According to r2SCAN, SrZn4Si3 (P4/mmm) has a mean Bader basin volume (Sr) of 17.9 Å³, a mean Bader basin volume (Zn) of 15.7 Å³ and a mean Bader basin volume (Si) of 21.3 Å³.
According to r2SCAN, Fe4Ni15Pt (P4/mmm) has a mean Bader basin volume (Fe) of 10.1 Å³, a mean Bader basin volume (Ni) of 10.9 Å³ and a mean Bader basin volume (Pt) of 16.4 Å³.